First-principles data

LAK on r²SCAN+rVV10 geometries predicts that 2H-MoSe2 (P63/mmc) with V on 12.5% of the Mo sites (2.0×10²¹ cm⁻³) (bulk layered crystal, periodic array of neutral dopants, at the undoped r2SCAN+rVV10 lattice, no spin-orbit coupling) (remark: the same calculation in HSE06 missed its lab check) has a conductivity effective mass along c for the undoped host with rigid bands at the same hole concentration of 1.57 m₀ and a rigid-band basal-plane (⊥ c) hole optical mass of the dopant-free host at the same carrier concentration of 0.903 m₀.
RPBE on r²SCAN+rVV10 geometries predicts that a single Ni adatom on freestanding graphene with a four-atom hole (one C and its three neighbours) passivated by one H per rim atom (6 rim atoms) (remark: the same calculation in r2SCAN+rVV10 missed its lab check) has a binding energy at the global-minimum site with respect to the free atom, positive if bound of 1.93 eV, a saddle-point energy for passing through, measured from the free-atom limit of -1.37 eV, an energy of the lowest-energy site referenced to the adatom on the pristine sheet of -1.18 eV and an energy change from an adatom on the pristine sheet to the transition state for crossing the sheet of -0.61 eV.
transition-state theory on HSE06-D3(BJ)//r²SCAN+rVV10 predicts that the reaction O-H* + BuCN → O-(BuCN·H)* (BuCN = pentanenitrile) on SiOCH model surface of methylated a-SiO$_{2}$ (2.8 Si-CH$_{3}$/nm², 1.4 OH/nm²) (lateral cell area 1.45 nm², under 10 Pa of gas) (remark: r2SCAN+rVV10 missed its lab check on sticking probabilities; one patch of a glass that a learned potential made; the product can fall back, so it assumes a further step that takes 1 s; the slab may have a lower form) has a base-10 logarithm of the per-site net rate in s⁻¹ at 150 °C, assuming no competing reactions of -16.5, a base-10 logarithm of the per-site net rate in s⁻¹ at 250 °C, assuming no competing reactions of -13.6, a base-10 logarithm of the per-site net rate in s⁻¹ at 350 °C, assuming no competing reactions of -11.5 and a base-10 logarithm of the per-site net rate in s⁻¹ at 450 °C, assuming no competing reactions of -10.3.
CCSD(T)//ωB97X-D3(BJ) gives vapor-phase MoF$_{3}$(NH$_{2}$) splitting into neutral MoF$_{3}$ and NH$_{2}$ fragments (remark: not checked against measurements) a bond dissociation energy (BDE) at 0 K of 2.87 eV.
PBE0-D3(BJ)//ωB97X-D3(BJ) gives the reaction FeF$_{2}$(g) → FeF(g) + F(g) (remark: not checked against measurements; a ground state's spin is unsure) a bond dissociation energy (BDE) at 0 K of 5.58 eV.
PBEsol gives the band of the antisymmetric Mo-O stretch of O bonded to two Al and Mo (mixed with the bend of OH bonded to two Al; skeletal bend at Al bonded to six O; one mode per cell) at the reacting site after the step O-H* + O-MoF5* → (O)2MoF4* + HF (earlier: MoF6 binds at O-H and loses F as HF) on hydroxylated α-Al$_{2}$O$_{3}$(0001) surface with 15.3 bridging OH groups per nm² (cell area 1.4 nm²) (remark: the product may have lower forms) an average length of the bonds undergoing the stretching vibration of 1.849 angstrom.
TASK on r²SCAN geometries gives the Fd-3m silicon host with tin impurities at 3.12% occupancy of the Si site (1.5×10²¹ cm⁻³) (neutral dopants in a periodic supercell, undoped r2SCAN lattice parameters, without SOC) (remark: not checked against measurements) a conduction band velocity renormalization v/v$_{undoped}$ at the nominal Fermi level for one electron per dopant (corrected for Brillouin-zone folding) of 1.01, a fraction of spectral weight remaining in the unfolded conduction band at the one-electron-per-dopant filling level of 98 %, a proportion of conduction-band wavefunction weight on Sn sites at E$_{F}$ assuming one electron per dopant of 4.4 % and a projection of the pristine host conduction band onto the atom the dopant replaces, at the Fermi energy assuming one electron per dopant of 3.1 %.
r²SCAN on r²SCAN+rVV10 geometries gives a C atom (in C4H4S; bonded to H and C, and to 3 Mo of the surface) of reacted thiophene (rearranged) on clean Mo(110) surface (surface concentration Γ = 0.89 nm⁻²) (remark: other products may be lower) a Bader atomic charge q(C) in the electronic ground state of -0.65 e, a Bader atomic charge q(C) in the core-hole final state, hole charge counted of -1.30 e and an increase in the adsorbate's Bader electron population with the core hole (an overestimate of the charge transfer) of 0.91.